r2SCAN+D3(BJ)-ATM gives triclinic C11H15AuCl2N2O2 (P1) (remark: doubtful) an electron effective mass of 4.52 mₑ.
TPSS predicts that BaAg2Ga3 (P6/mmm) has a near-Fermi-level density of states (DOS, window half-width ≈ 0.2 eV) of 0.349 states/eV per atom.
WC predicts that orthorhombic Ta2MoO8 (tantalum molybdenum oxide) (Cmm2) has a mh* (harmonic average over directions) of 2.399 mₑ.
DFT-HSE06 predicts that monoclinic Mo3Hf2Ta3C8 (molybdenum hafnium tantalum carbide) (P2/m) has a near-Fermi-level density of states (DOS, window half-width ≈ 0.4 eV) of 0.246 states/eV per atom.
LAK predicts that SnSi5 (P-3m1) has an atomic volume of 22.5 Å³/atom.
DFT-PBEsol predicts that rhombohedral B2 In1 O6 Tl1 (R-3) (-3% biaxial strain in the (11-20) plane) has an atomic volume of 10.6 Å³/atom.
r2SCAN+D3(BJ) gives monoclinic NbSn2Se6 (niobium tin selenide) (C2/m) (at 1 GPa) a unit cell dimension a of 13.66 angstrom, a b lattice parameter of 3.683 angstrom, a cell parameter along the c axis of 9.009 angstrom, a volumetric mass density of 6.034 g/cc, a mean nearest-neighbour distance of 2.633 angstrom and a min. Nb–1NN distance of 2.590 angstrom.
DFT-r2SCAN gives YZrCo2 (P4/mmm) a near-Fermi-level density of states (DOS, window half-width ≈ 0.2 eV) of 0.452 states/eV per atom, an average band velocity magnitude at EF of 5.253 10⁵ m/s, a near-EF spin polarization of 44.58 %, a largest local spin magnetic moment μ_spin of 1.342 μ_B, a Hill-averaged shear modulus GH of 62.10 GPa and a Hill Young's modulus EH of 155.3 GPa.
DFT-PBEsol predicts that cubic Cr6InSi (chromium indium silicide) (Pm-3) (+2% biaxial strain in the (001) plane) has a computed band gap of 0.00 eV.
DFT-HSE06 gives monoclinic Fe2 S2 Se1 Te1 (Pm) (+2% biaxial strain in the (100) plane) a computed band gap of 0.49 eV.
SevenNet-0 (machine-learned potential) predicts that Ta2Pt9Ni (P4/mmm) has a Hill-averaged shear modulus GH of 50.32 GPa, a Hill Young's modulus EH of 141.0 GPa, an elastic constant C11 of 292.5 GPa, an elastic constant C12 of 219.5 GPa, an elastic constant C13 of 210.6 GPa and an elastic constant C33 of 273.4 GPa.
PET-MAD-S 1.6 (machine-learned potential) gives tetragonal Ti4ZrC4 (titanium zirconium carbide) (I4/m) an enthalpy of formation of -0.99 eV/atom.